Calculated properties

Formula & Space group & Case & Functional & Energy relative to the unstrained cell [meV/atom] & Mean in-plane stress, positive in tension [GPa] \\
\hline
orthorhombic zinc germanium nitride & No. 33 & +3% biaxial strain in the (001) plane & PBE+D3+U & 21.67 & 10.23 \\
NiPtCoCu & No. 47 & +0.75% biaxial strain in the (100) plane & PET-OMat-S (machine-learned potential) & 0.874 & 1.483 \\